With DFT-HSE06, we obtain for H interstitial near the interface of a-SiO2 and the (-201) face of β-phase Ga2O3 (5.2 Å into the β-Ga2O3 from interface 2, bonded to 1 O at charge +1, bonded to 2 Ga at charge -1) (remark: one site in one model; shallow levels aren't counted; its depth differs with its charge) a favored defect charge state with the Fermi level at E_V of β-Ga2O3 of 1 e and a stable defect charge with Fermi energy at the conduction band bottom of β-Ga2O3 of -1 e. Calculations on the V_O + 2H defect close to the β-Ga2O3(-201)/amorphous Al2O3 interface (0.7 angstroms inside the Al2O3 (amorphous) from interface 2) with DFT-HSE06 (remark: one site in one model; shallow levels aren't counted; the passivant doesn't stay bonded at the defect; its depth differs with its charge) yield a favored defect charge state with the Fermi level at E_V of β-Ga2O3 of 4 e and a stable defect charge with Fermi energy at the conduction band bottom of β-Ga2O3 of 2 e.